First-principles data

formula; space group; case; theory; result
orthorhombic LiRu2Ga3; Cmmm, orthorhombic; 99Ru Mössbauer spectrum; r²SCAN; "isomer shift against Ru metal (Ru) -0.59 mm/s; quadrupole coupling (Ru) -0.13 mm/s; field gradient Vzz (Ru) -1.71 ×10²¹ V/m²; field gradient's asymmetry (Ru) 0.09"
orthorhombic Co5Ru; Amm2, orthorhombic; 99Ru Mössbauer spectrum; r²SCAN; "isomer shift against Ru metal (Ru) 0.07 mm/s; quadrupole coupling (Ru) 0.43 mm/s; field gradient Vzz (Ru) 5.55 ×10²¹ V/m²; field gradient's asymmetry (Ru) 0.21"
RuSeS; P213; 99Ru Mössbauer spectrum; r²SCAN; "isomer shift against Ru metal (Ru) -0.52 mm/s; quadrupole coupling (Ru) -0.39 mm/s; field gradient Vzz (Ru) -4.98 ×10²¹ V/m²; field gradient's asymmetry (Ru) 0.00"
orthorhombic Cr5RuRh6; Immm, orthorhombic; 99Ru Mössbauer spectrum; r²SCAN; "isomer shift against Ru metal (Ru) 0.00 mm/s; quadrupole coupling (Ru) -0.15 mm/s; field gradient Vzz (Ru) -1.91 ×10²¹ V/m²; field gradient's asymmetry (Ru) 0.11"
rhombohedral La12RuIr6; R-3, rhombohedral; 99Ru Mössbauer spectrum; r²SCAN; "isomer shift against Ru metal (Ru) 0.41 mm/s; quadrupole coupling (Ru) -0.44 mm/s; field gradient Vzz (Ru) -5.66 ×10²¹ V/m²; field gradient's asymmetry (Ru) 0.00"
orthorhombic CeNiRu2B2; Cmmm, orthorhombic; 99Ru Mössbauer spectrum; r²SCAN; "isomer shift against Ru metal (Ru) -0.15 mm/s; quadrupole coupling (Ru) 0.54 mm/s; field gradient Vzz (Ru) 6.99 ×10²¹ V/m²; field gradient's asymmetry (Ru) 0.82"
cubic Sm2Ru3Sn5; I-43m, cubic; 99Ru Mössbauer spectrum; r²SCAN; "isomer shift against Ru metal (Ru) -0.55 mm/s; quadrupole coupling (Ru) 0.50 mm/s; field gradient Vzz (Ru) 6.45 ×10²¹ V/m²; field gradient's asymmetry (Ru) 0.68"
tetragonal Ru2NbSn; I4/mmm, tetragonal; 99Ru Mössbauer spectrum; r²SCAN; "isomer shift against Ru metal (Ru) -0.44 mm/s; quadrupole coupling (Ru) 0.12 mm/s; field gradient Vzz (Ru) 1.51 ×10²¹ V/m²; field gradient's asymmetry (Ru) 0.00"
trigonal PtRu2O6; P-3m1, trigonal; 99Ru Mössbauer spectrum; r²SCAN; "isomer shift against Ru metal (Ru) -0.25 mm/s; quadrupole coupling (Ru) 1.19 mm/s; field gradient Vzz (Ru) 15.3 ×10²¹ V/m²; field gradient's asymmetry (Ru) 0.38"
SrLaRu2O6; Pmn21; 99Ru Mössbauer spectrum; r²SCAN; "isomer shift against Ru metal (Ru) -0.48 mm/s; quadrupole coupling (Ru) 0.17 mm/s; field gradient Vzz (Ru) 2.23 ×10²¹ V/m²; field gradient's asymmetry (Ru) 0.97"
monoclinic Sr2Ag3RuO6; C2/m, monoclinic; 99Ru Mössbauer spectrum; r²SCAN; "isomer shift against Ru metal (Ru) 0.01 mm/s; quadrupole coupling (Ru) 0.28 mm/s; field gradient Vzz (Ru) 3.68 ×10²¹ V/m²; field gradient's asymmetry (Ru) 0.00"
tetragonal ErRu2Ge2; I4/mmm, tetragonal; 99Ru Mössbauer spectrum; r²SCAN; "isomer shift against Ru metal (Ru) -0.45 mm/s; quadrupole coupling (Ru) 0.35 mm/s; field gradient Vzz (Ru) 4.49 ×10²¹ V/m²; field gradient's asymmetry (Ru) 0.00"
tetragonal Nb2RuPtSn2; I-42d, tetragonal; 99Ru Mössbauer spectrum; r²SCAN; "isomer shift against Ru metal (Ru) -0.07 mm/s; quadrupole coupling (Ru) 0.09 mm/s; field gradient Vzz (Ru) 1.10 ×10²¹ V/m²; field gradient's asymmetry (Ru) 0.00"
tetragonal Sc3Ru2Rh; P4/mmm, tetragonal; 99Ru Mössbauer spectrum; r²SCAN; "isomer shift against Ru metal (Ru) -0.11 mm/s; quadrupole coupling (Ru) 0.09 mm/s; field gradient Vzz (Ru) 1.16 ×10²¹ V/m²; field gradient's asymmetry (Ru) 0.00"
hexagonal Sc3Zr3RuBi2; P-62m, hexagonal; 99Ru Mössbauer spectrum; r²SCAN; "isomer shift against Ru metal (Ru) 0.28 mm/s; quadrupole coupling (Ru) 0.73 mm/s; field gradient Vzz (Ru) 9.45 ×10²¹ V/m²; field gradient's asymmetry (Ru) 0.00"
monoclinic Ca2RhRuO6; P2_1/c, monoclinic; 99Ru Mössbauer spectrum; r²SCAN; "isomer shift against Ru metal (Ru) -0.07 mm/s; quadrupole coupling (Ru) -0.16 mm/s; field gradient Vzz (Ru) -2.10 ×10²¹ V/m²; field gradient's asymmetry (Ru) 0.42"
cubic LaRuGa3; Pm-3m, cubic; 99Ru Mössbauer spectrum; r²SCAN; "isomer shift against Ru metal (Ru) -0.27 mm/s; quadrupole coupling (Ru) 0.00 mm/s"
orthorhombic La2MnRu2; Immm, orthorhombic; 99Ru Mössbauer spectrum; r²SCAN; "isomer shift against Ru metal (Ru) 0.08 mm/s; quadrupole coupling (Ru) -0.87 mm/s; field gradient Vzz (Ru) -11.2 ×10²¹ V/m²; field gradient's asymmetry (Ru) 0.48"
orthorhombic Ag2RuO4; Pnma, orthorhombic; 99Ru Mössbauer spectrum; r²SCAN; "isomer shift against Ru metal (Ru) 0.27 mm/s; quadrupole coupling (Ru) -1.18 mm/s; field gradient Vzz (Ru) -15.2 ×10²¹ V/m²; field gradient's asymmetry (Ru) 0.50"
orthorhombic NiRuIr; Ama2, orthorhombic; 99Ru Mössbauer spectrum; r²SCAN; "isomer shift against Ru metal (Ru) -0.06 mm/s; quadrupole coupling (Ru) -0.15 mm/s; field gradient Vzz (Ru) -1.95 ×10²¹ V/m²; field gradient's asymmetry (Ru) 0.55"
monoclinic Y6RuSe5; C2/m, monoclinic; 99Ru Mössbauer spectrum; r²SCAN; "isomer shift against Ru metal (Ru) 0.51 mm/s; quadrupole coupling (Ru) -0.50 mm/s; field gradient Vzz (Ru) -6.41 ×10²¹ V/m²; field gradient's asymmetry (Ru) 0.28"
RuRh3Ga4; P4/mmm; 99Ru Mössbauer spectrum; r²SCAN; "isomer shift against Ru metal (Ru) -0.65 mm/s; quadrupole coupling (Ru) 0.00 mm/s; field gradient Vzz (Ru) -0.059 ×10²¹ V/m²; field gradient's asymmetry (Ru) 0.00"
tetragonal Ca2RuIr3Ge4; P-4m2, tetragonal; 99Ru Mössbauer spectrum; r²SCAN; "isomer shift against Ru metal (Ru) -0.49 mm/s; quadrupole coupling (Ru) 0.43 mm/s; field gradient Vzz (Ru) 5.52 ×10²¹ V/m²; field gradient's asymmetry (Ru) 0.00"
tetragonal SrRuSn3; I4mm, tetragonal; 99Ru Mössbauer spectrum; r²SCAN; "isomer shift against Ru metal (Ru) -0.47 mm/s; quadrupole coupling (Ru) 0.24 mm/s; field gradient Vzz (Ru) 3.04 ×10²¹ V/m²; field gradient's asymmetry (Ru) 0.00"
hexagonal Zr6RuSn2; P-62m, hexagonal; 99Ru Mössbauer spectrum; r²SCAN; "isomer shift against Ru metal (Ru) 0.27 mm/s; quadrupole coupling (Ru) 1.31 mm/s; field gradient Vzz (Ru) 16.9 ×10²¹ V/m²; field gradient's asymmetry (Ru) 0.00"
monoclinic KRu2O8; C2/m, monoclinic; 99Ru Mössbauer spectrum; r²SCAN; "isomer shift against Ru metal (Ru) 0.92 mm/s; quadrupole coupling (Ru) -0.21 mm/s; field gradient Vzz (Ru) -2.70 ×10²¹ V/m²; field gradient's asymmetry (Ru) 0.27"
monoclinic La4RuPt; C2/c, monoclinic; 99Ru Mössbauer spectrum; r²SCAN; "isomer shift against Ru metal (Ru) 0.24 mm/s; quadrupole coupling (Ru) -1.43 mm/s; field gradient Vzz (Ru) -18.5 ×10²¹ V/m²; field gradient's asymmetry (Ru) 0.55"
trigonal RbTlRuBr6; P312, trigonal; 99Ru Mössbauer spectrum; r2SCAN+rVV10; "isomer shift against Ru metal (Ru) -0.76 mm/s; quadrupole coupling (Ru) 0.02 mm/s; field gradient Vzz (Ru) 0.23 ×10²¹ V/m²; field gradient's asymmetry (Ru) 0.00"
cubic La2RuAg; Fm-3m, cubic; 99Ru Mössbauer spectrum; r²SCAN; "isomer shift against Ru metal (Ru) 0.07 mm/s; quadrupole coupling (Ru) 0.00 mm/s"
orthorhombic CeRuH4; Cmcm, orthorhombic; 99Ru Mössbauer spectrum; r²SCAN; isomer shift against Ru metal (Ru) -0.33 mm/s
orthorhombic Sc6RuCu5; Cmmm, orthorhombic; 99Ru Mössbauer spectrum; r²SCAN; "isomer shift against Ru metal (Ru) 0.13 mm/s; quadrupole coupling (Ru) 0.13 mm/s; field gradient Vzz (Ru) 1.67 ×10²¹ V/m²; field gradient's asymmetry (Ru) 0.19"
Hf4Ru2In5; P2/m; 99Ru Mössbauer spectrum; r²SCAN; "isomer shift against Ru metal (Ru) -0.02 mm/s; quadrupole coupling (Ru) 0.62 mm/s; field gradient Vzz (Ru) 7.99 ×10²¹ V/m²; field gradient's asymmetry (Ru) 0.47"